Computed values

Tc2OBr2Cl4 (C2/m), element: Tc | r2SCAN+U+V (U and V by linear response) | largest moment of an atom by r2SCAN+U+V 1.50 μB
FeF3 (P6_322), element: Fe | r2SCAN+U+V (U and V by linear response) | largest moment of an atom by r2SCAN+U+V 4.10 μB